Simulation summary

Task: estimate the r2SCAN meta-GGA result for Cu_{Ga}-H_{i} in GaAs (gallium arsenide) (charge -1, atom: Cu with 1 H at 1.72 Å and 3 As at 2.32 Å, part of the defect).
Answer: net Bader charge on Cu in the ground state 0.18 e